First-principles data

According to DFT (LDA), rutile-structured TiO2 with Ga-for-Ti and Cl-for-O substitutions (1 and 1, respectively, per 8-f.u. supercell) (clamped single-domain crystal at 0 K, lowest-energy atomic arrangement found, optimized at zero stress, space group Cm, referred to ideal rutile axes a ≤ b) (remark: the same calculation in r2SCAN+rVV10 missed its lab check; a very soft mode makes the permittivity uncertain along one axis; the cell is polar, so this may be a frozen ferroelectric's response; undoped rutile TiO2 comes out much too soft) has an orientationally averaged static dielectric constant of 106, an εs along a of 109, a static dielectric constant along b of 109 and a static dielectric constant along c of 99.5.
According to r2SCAN+rVV10, yttrium–titanium co-doped tetragonal Hf0.5Zr0.5O2 (P42/nmc), on 6.25% and 3.12% of cation sites respectively, with 1.56% of O sites vacant as compensation (fully relaxed Zr15Hf14Y2TiO63 supercell, one special quasi-random structure) (remark: this method missed its lab check) has an εr^S (static, mean) of 38.9, an ε_min^S (static, smallest principal value) of 21.2, a median principal value of the static relative permittivity tensor, constant strain of 46.1 and a highest principal component of the static clamped-strain permittivity of 49.3.
At the DFT (LDA) level, HfO2:La (6.25 cat%) in the monoclinic P21/c phase with compensating V_O on 1.56% of sites (epitaxially strained to the (001) plane of the polar phase at +1% biaxial strain, in its own lowest-energy orientation, single Hf30La2O63 SQS) (remark: not checked against measurements) shows an εr^S (static, mean) of 18.6, a static εzz at fixed strain, z along the film normal, the long axis along z and the twofold axis normal to z of 15.6, an orientationally averaged ε∞ of 5.00, an ε_min^S (static, smallest principal value) of 15.3, a median principal value of the static relative permittivity tensor, constant strain of 20.0 and a highest principal component of the static clamped-strain permittivity of 20.6.
At the r2SCAN+rVV10 with PBEsol's Born charges and ε∞ level, a perovskite (SrHfO3)_8 cell with 1 H inserted interstitially and Y occupying 1 of the Hf positions (0 K clamped monodomain response, lowest-energy atomic arrangement found, zero-stress geometry in P1, axes apc ≤ bpc ≤ cpc) (remark: this method missed its lab check) shows an orientationally averaged static dielectric constant of 29.1, an εs along a of 27.6, a static dielectric constant along b of 28.9 and a static dielectric constant along c of 30.8.
According to DFT-PBEsol, substoichiometric polar Pca2_1 ZrO2 with uncompensated oxygen vacancies occupying 3.12% of the O sublattice (Zr32O62 cell, film with (111) orientation at +2% equibiaxial strain) (remark: not checked against measurements) has an εr^S (static, mean) of 28.9, a κ along the surface normal of the film (static, fixed strain) of 27.6, an orientationally averaged ε∞ of 6.10, an εa at fixed strain (static, long axis) of 24.3, a static dielectric constant along b at fixed strain of 31.2 and a static relative permittivity εr along the polar c-axis at constant strain of 31.0.
At the DFT-PBEsol level, ZrO2 in the monoclinic P21/c phase, La substituting on 3.12% of cation sites and F on 1.56% of anion sites (fully relaxed Zr31LaO63F supercell, one special quasi-random structure) shows an εr^S (static, mean) of 20.9, an ε_min^S (static, smallest principal value) of 17.4, a median principal value of the static relative permittivity tensor, constant strain of 21.5 and a highest principal component of the static clamped-strain permittivity of 23.7.
At the DFT-PBEsol level, tetragonal (P42/nmc) Hf0.5Zr0.5O2 with Y on 12.5% of the cation sites and W on 6.25% of the cation sites (stress-free, one quasi-random Hf13Zr13Y4W2O64 cell) (remark: the same calculation in r2SCAN+rVV10 missed its lab check; the tetragonal cell is distorted, and is tetragonal only on average) shows an εr^S (static, mean) of 40.9, an ε_min^S (static, smallest principal value) of 22.5, a median principal value of the static relative permittivity tensor, constant strain of 43.8 and a highest principal component of the static clamped-strain permittivity of 56.3.
At the r2SCAN+rVV10 with PBEsol's Born charges and ε∞ level, perovskite (SrTiO3)_4 containing 3 substitutional Ba at Sr positions (lowest arrangement found, (001) film clamped to the lattice of SrRuO3, space group P4mm, pseudocubic axes a ≤ b, single domain at 0 K and fixed strain) (remark: this method missed its lab check; for one orientation of the dopants; the cell is polar, so this may be a frozen ferroelectric's response; omits the quantum motion that keeps real SrTiO3 non-polar) shows an orientationally averaged static dielectric constant of 158, a static dielectric constant perpendicular to the film of 26.2, an εs along a of 224, a static dielectric constant along b of 224 and a static dielectric constant along c of 26.2.
At the r2SCAN+rVV10 with PBEsol's Born charges and ε∞ level, rutile-structured TiO2 with Sb-for-Ti and N-for-O substitutions (1 and 1, respectively, per 8-f.u. supercell) (Imm2 symmetry, lowest in energy of the configurations tested, zero-stress cell, axes as in ideal rutile (a ≤ b), single domain at constant strain and 0 K) (remark: this method missed its lab check; functionals disagree on how polar it is; undoped rutile TiO2 comes out much too soft) shows an orientationally averaged static dielectric constant of 127, an εs along a of 110, a static dielectric constant along b of 110 and a static dielectric constant along c of 161.
At the hybrid DFT (HSE06) level, HfO2 in the polar orthorhombic Pca2_1 structure with La replacing 6.25% and Y replacing 6.25% of the cations, charge-balanced by vacancies on 3.12% of the O sites (fully relaxed Hf28La2Y2O62 supercell, one special quasi-random structure) shows an εr^S (static, mean) of 23.1, an εa at fixed strain (static, long axis) of 19.6, a static dielectric constant along b at fixed strain of 23.2 and a static relative permittivity εr along the polar c-axis at constant strain of 26.6.
According to DFT-PBEsol, monoclinic (P21/c) HfO2 with Sc on 6.25% of the cation sites and compensating vacancies on 1.56% of the O sites (clamped to the polar phase's (001) plane at +2% biaxial strain, in its own lowest orientation, one quasi-random Hf30Sc2O63 cell) (remark: not checked against measurements) has an εr^S (static, mean) of 18.0, a clamped out-of-plane static permittivity, with the long and twofold axes both in the film plane of 20.3, an orientationally averaged ε∞ of 4.90, an ε_min^S (static, smallest principal value) of 15.3, a median principal value of the static relative permittivity tensor, constant strain of 18.2 and a highest principal component of the static clamped-strain permittivity of 20.4.
According to DFT-PBEsol, monoclinic Hf0.5Zr0.5O2 (P21/c) with uncompensated O vacancies on 3.12% of O sites (epitaxially strained to the (001) plane of the polar phase at +2% biaxial strain, in its own lowest-energy orientation, single Hf16Zr16O62 SQS) (remark: not checked against measurements) has an εr^S (static, mean) of 19.7, a clamped out-of-plane static permittivity, with the long and twofold axes both in the film plane of 22.8, an orientationally averaged ε∞ of 5.63, an ε_min^S (static, smallest principal value) of 16.5, a median principal value of the static relative permittivity tensor, constant strain of 19.8 and a highest principal component of the static clamped-strain permittivity of 22.8.
At the hybrid DFT (HSE06) level, Mo-substituted orthorhombic Pca2_1 ZrO2 (Mo on 12.5% of cation sites) compensated by vacancies on 6.25% of cation sites (fully relaxed Zr26Mo4O64 supercell, one special quasi-random structure) (remark: the polar phase is strongly distorted) shows an εr^S (static, mean) of 30.6, an εa at fixed strain (static, long axis) of 21.5, a static dielectric constant along b at fixed strain of 31.8 and a static relative permittivity εr along the polar c-axis at constant strain of 38.4.
At the DFT (LDA) level, monoclinic (P21/c) HfO2 with Si on 6.25% of the cation sites (clamped to the polar phase's (111) plane at 0% biaxial strain, in its own lowest orientation, one quasi-random Hf30Si2O64 cell) (remark: not checked against measurements; the monoclinic phase is strongly distorted) shows an εr^S (static, mean) of 23.2, an εzz(0) at fixed strain, z along the film normal, long axis ≈55° and twofold axis ≈55° from z, z within its acute angle of 19.9, an orientationally averaged ε∞ of 4.89, an ε_min^S (static, smallest principal value) of 15.7, a median principal value of the static relative permittivity tensor, constant strain of 22.3 and a highest principal component of the static clamped-strain permittivity of 31.4.
According to DFT-PBEsol, polar orthorhombic Hf0.5Zr0.5O2 (space group Pca2₁) ((111) film, -1% biaxial strain, one Hf16Zr16O64 SQS) (remark: not checked against measurements) has an εr^S (static, mean) of 23.5, a κ along the surface normal of the film (static, fixed strain) of 24.3, an orientationally averaged ε∞ of 5.34, an εa at fixed strain (static, long axis) of 20.6, a static dielectric constant along b at fixed strain of 25.8 and a static relative permittivity εr along the polar c-axis at constant strain of 23.9.
At the hybrid DFT (HSE06) level, (Sc, Ta) co-doped monoclinic HfO2 (P21/c) with 12.5% Sc and 12.5% Ta on the cation sites (fully relaxed Hf24Sc4Ta4O64 supercell, one special quasi-random structure) shows an εr^S (static, mean) of 17.9, an ε_min^S (static, smallest principal value) of 14.9, a median principal value of the static relative permittivity tensor, constant strain of 18.5 and a highest principal component of the static clamped-strain permittivity of 20.5.
According to DFT-PBEsol, rutile TiO2 ((001) film strained 25% of the way to the lattice of IrO2, space group P42/mnm, the ideal rutile cell's axes a ≤ b, single domain at 0 K and fixed strain) (remark: the same calculation in r2SCAN+rVV10 missed its lab check; functionals disagree over twofold along one direction; undoped rutile TiO2 comes out much too soft) has an orientationally averaged static dielectric constant of 489, a static dielectric constant perpendicular to the film of 840, an εs along a of 316, a static dielectric constant along b of 316 and a static dielectric constant along c of 840.
At the DFT-PBEsol level, the rutile polymorph of TiO2 ((110) film at +3% biaxial strain, space group Ima2, the ideal rutile cell's axes a ≤ b, single domain at 0 K and fixed strain) (remark: the same calculation in r2SCAN+rVV10 missed its lab check; the cell is polar, so this may be a frozen ferroelectric's response; undoped rutile TiO2 comes out much too soft) shows an orientationally averaged static dielectric constant of 208, a static dielectric constant perpendicular to the film of 109, an εs along a of 125, a static dielectric constant along b of 125 and a static dielectric constant along c of 372.
At the DFT (r2SCAN) level, polar orthorhombic ZrO2 (space group 29) with cation-site Sc at 6.25% and compensating O vacancies on 1.56% of the O sublattice ((111) film, -2% biaxial strain, one Zr30Sc2O63 SQS) (remark: not checked against measurements) shows an εr^S (static, mean) of 24.3, a κ along the surface normal of the film (static, fixed strain) of 25.0, an orientationally averaged ε∞ of 4.99, an εa at fixed strain (static, long axis) of 20.6, a static dielectric constant along b at fixed strain of 25.1 and a static relative permittivity εr along the polar c-axis at constant strain of 27.4.
According to DFT (LDA), ZrO2:Ba (3.12 cat%) in the monoclinic P21/c phase with compensating V_O on 1.56% of sites (epitaxially strained to the (111) plane of the polar phase at +3% biaxial strain, in its own lowest-energy orientation, single Zr31BaO63 SQS) (remark: not checked against measurements) has an εr^S (static, mean) of 21.1, a clamped static out-of-plane κ for a long axis about 55° and a 2-fold axis about 55° to the film normal, the normal lying in the obtuse angle of 21.5, an orientationally averaged ε∞ of 5.41, an ε_min^S (static, smallest principal value) of 17.5, a median principal value of the static relative permittivity tensor, constant strain of 22.2 and a highest principal component of the static clamped-strain permittivity of 23.5.
At the DFT-PBEsol level, perovskite (SrTiO3)_4 containing 3 substitutional Ba at Sr positions (0 K clamped monodomain response, lowest-energy atomic arrangement found, zero-stress geometry in Pm, axes apc ≤ bpc ≤ cpc) (remark: the same calculation in r2SCAN+rVV10 missed its lab check; a lower form of the perovskite cell exists; functionals disagree over twofold along one direction; the cell is polar, so this may be a frozen ferroelectric's response; omits the quantum motion that keeps real SrTiO3 non-polar) shows an orientationally averaged static dielectric constant of 78.4, an εs along a of 88.5, a static dielectric constant along b of 73.4 and a static dielectric constant along c of 73.4.
According to DFT (r2SCAN), yttrium and titanium co-doped monoclinic HfO2 (P21/c) on 12.5% and 6.25% of cation sites respectively, with 3.12% of O sites vacant for charge compensation (fully relaxed Hf26Y4Ti2O62 supercell, one special quasi-random structure) has an εr^S (static, mean) of 18.8, an ε_min^S (static, smallest principal value) of 15.1, a median principal value of the static relative permittivity tensor, constant strain of 19.2 and a highest principal component of the static clamped-strain permittivity of 22.0.
According to DFT-PBEsol, tetragonal (P42/nmc) Hf0.5Zr0.5O2:Y with Y at a cation-site fraction of 6.25% and compensating V_O at an O-site fraction of 1.56% (epitaxially strained to the (001) plane of the polar phase at -2% biaxial strain, in its own lowest-energy orientation, single Hf15Zr15Y2O63 SQS) (remark: the same calculation in r2SCAN+rVV10 missed its lab check) has an εr^S (static, mean) of 38.5, a zero-frequency out-of-plane permittivity, strain-clamped, with in-plane fourfold axis of 47.3, an ε_min^S (static, smallest principal value) of 22.2, a median principal value of the static relative permittivity tensor, constant strain of 44.3 and a highest principal component of the static clamped-strain permittivity of 49.1.
At the r2SCAN+rVV10 level, Ti-doped polar orthorhombic Hf0.5Zr0.5O2 (Pca2₁) with Ti on 6.25% of cation sites (fully relaxed Hf15Zr15Ti2O64 supercell, one special quasi-random structure) shows an εr^S (static, mean) of 25.2, an εa at fixed strain (static, long axis) of 21.7, a static dielectric constant along b at fixed strain of 27.4 and a static relative permittivity εr along the polar c-axis at constant strain of 26.5.